DFT results

Formula, System, Theory, Remark, IR intensity per cell with the field normal to the surface [km/mol]
"hydroxylated α-cristobalite SiO2(101) (single silanols, 4.9 OH/nm²)", "band of the O-H stretch of hydrogen-bonded OH bonded to Si (one mode per cell) at the reacting site after the step Hf-O-H* + SiMe3(NMe2) → Hf-O-SiMe3* + HNMe2 (earlier: HfCl4 binds at O-H and loses Cl as HCl, then H2O replaces the grafted group's Cl with OH, releasing HCl (three times)), cell area 1.6 nm²", rev-vdW-DF2, not checked against measurements; another conformer than in r2SCAN+rVV10; the product may have lower forms, 180